DFT results

Within ωB97M-V/SMD//B3LYP-D4, the second transition state in the aqueous cleavage of the Si-O bond of Si(OSiH3)(OH)2-OSiH3 (a cluster model of SiO2) by water (helped by NH4⁺) (3 further explicit waters, etchant at 1 mol/L, associative path; at this point: H transfer) is found to have a WBI of the Si–O bond to the leaving group of 0.55, an IAO partial charge of the central Si of 1.86 e and an IAO-derived partial atomic charge on the O being displaced of -1.01 e.
Within ωB97M-V/SMD//B3LYP-D4, the second transition state in the aqueous cleavage of the Si-O bond of Si(OSiH3)F2-OSiH3 (a cluster model of SiO2) by HF with HCl (3 further explicit waters, etchant at 1 mol/L, its parts already together, associative path; at this point: H transfer) is found to have a WBI of the Si–O bond to the leaving group of 0.48, an IAO partial charge of the central Si of 2.02 e and an IAO-derived partial atomic charge on the O being displaced of -0.91 e.